DFT results

Q: What does rev-vdW-DF2 give for CH3OH* → CH2OH* + H* on the Si-terminated NiSi2(111) surface (remark: this method missed its lab check)?
A: The E_a from the adsorbed reactant is 1.68 eV and the transition-state energy referenced to the vapor-phase reactant is 1.20 eV.

Task: estimate the r2SCAN+rVV10//rev-vdW-DF2 result for the surface reaction SiHI* → SiI* + H* on the Ni-terminated δ-Ni2Si(100) surface (axes b < a < c) (remark: the same calculation in rev-vdW-DF2 missed its lab check).
Answer: E_a from the adsorbed reactant 0.33 eV